crystal & space group & case & functional & result \\
\hline
Pb$_{2}$HgO$_{2}$I$_{2}$ & #12 & - & r2SCAN+rVV10 & magnetization M 0.00 μ_B/atom \\
KAgO$_{2}$ & #63 & - & r²SCAN & formation energy per atom -0.78 eV per atom \\
RbTlO2 & R-3m & temperature: 300 & self-consistent phonons (a learned potential corrected by PBEsol, on DFT's structure as the potential relaxed it when warm) & minimum static SCPH frequency in the superlattice at 300 K with a PBEsol-corrected potential 38 cm-1; static frequency ω of the lowest-lying unit-cell-doubling phonon at T = 300 K by SCPH on a PBEsol-corrected potential 38 cm-1; static frequency of the lowest zone-center optical phonon at 300 K (SCPH, PBEsol-corrected potential) 68 cm-1; static-limit frequency of the lowest optical phonon at Γ, if it is IR-active, at 300 K from SCPH with a PBEsol-corrected interatomic potential 68 cm-1; degree of anharmonicity σ at 300 K from SCPH, as relaxed with a machine-learning potential corrected to PBEsol 0.29; atomic volume at 300 K from SCPH with a PBEsol-corrected machine-learning potential 16.88 Å³/atom \\
YBiO$_{2}$Br$_{2}$ & #99 & - & r²SCAN & volumetric mass density 6.34 g/cm3; energy relative to competing phases 5 meV per atom; E$_{coh}$ 4.69 eV per atom \\
Nb$_{4}$WRe$_{2}$Ru & #139 & - & r2SCAN, from the optical spectrum & ω$_{p}$,intra 4.90 eV \\
HfNb2Te2 & P4/mmm & wavelength: 633, thickness: 10 & r2SCAN+rVV10, for the best-conducting or the mean polarisation & lowest plasmon energy for the electric field along the most conductive direction or averaged over directions 19.74 eV \\
NaAgNb$_{2}$O$_{6}$ & #26 & - & r²SCAN & magnetization M 0.00 μ_B/atom \\
PtGa$_{6}$Si$_{2}$O$_{9}$ & #225 & - & r²SCAN & formation energy per atom -1.96 eV per atom \\